Within BLYP, neutral V_N (next to 2 Hf and 4 Ti) in ordered Hf0.5Ti0.5N in P4/mmm (32-atom cell, from the pure elements) (remark: doubtful: it includes the strain energy of another functional's geometry) is found to have an E_form of 3.21 eV.

Within PBEsol+D3(BJ), neutral V_Zn in ordered ZnGa1.5Al0.5O4 in R-3m (28-atom cell, from the pure elements) (remark: doubtful: it includes the strain energy of another functional's geometry) is found to have an E_form of 6.89 eV.

Neutral Se_Te (site 2 of 4) in ordered Sn0.2Ge0.8Se0.2Te0.8 in Cm (30-atom cell, from the pure elements) was studied in GGA-PBEsol (remark: doubtful: it includes the strain energy of another functional's geometry), where its E_form equals -0.01 eV.

Neutral Ru_Ni in Ag1 Al4 Ni2 Ru1 in R-3m (32-atom cell, from the pure elements) was studied in rSCAN (remark: doubtful: it includes the strain energy of another functional's geometry), where its E_form equals -0.43 eV.